When tetragonal Zr2Si2TeS in P4mm, no. 99 is calculated with r²SCAN, the wavelength at the reflectance minimum is 420 nm and the R_min at the reflectivity dip is 39 %.
When tetragonal La2Au3InAl4 in P-4m2, no. 115 is calculated with r²SCAN, the In quadrupolar coupling magnitude is 276 MHz and the frequency of the uppermost In NQR line is 46.0 MHz.
We ran r2SCAN+rVV10 shifted to the HSE06 gap on C11H14N2O7S in P21 and found that its direct absorption onset at α = 1 μm⁻¹ is 4.91 eV, its calculated absorption onset relative to the band gap is 0.02 eV, its direct absorption onset at α = 10 μm⁻¹ is 4.94 eV, its linear absorption coefficient (direct transitions, 589 nm) is 0.00 per μm and its maximum theoretical PV efficiency for a 0.5-micrometer-thick absorber (direct absorption only) is 0.0 %.
When tetragonal Mg4Ag15Sn in P4/mmm, no. 123 is calculated with r²SCAN, the DOS at EF with SOC is 0.33 per eV per atom.
We ran r²SCAN on Fe5CuAl6 in Cmmm and found that its volume per atom is 12.8 A^3/atom.
We ran r²SCAN on hexagonal Zr5ZnSn3 in P63/mcm, no. 193 and found that its elastic modulus c11 is 226 GPa, its elastic modulus c12 is 77.0 GPa, its elastic modulus c13 is 54.8 GPa, its elastic modulus c33 is 214 GPa and its elastic modulus c44 is 69.3 GPa.
We ran r²SCAN on Al3O4F in Cc and found that its shear modulus G is 124 GPa, its Young's modulus is 308 GPa, its Poisson's coefficient ν is 0.25, its calculated density is 3.81 g cm⁻³, its bulk modulus under hydrostatic loading is 203 GPa and its elastic anisotropy (universal index) is 0.14.
When NaCrNpO6 in C2/c is calculated with r²SCAN, the minimum Cr–O interatomic distance is 1.77 angstrom, the minimum Np–O interatomic distance is 1.94 angstrom and the minimum Na–O interatomic distance is 2.38 angstrom.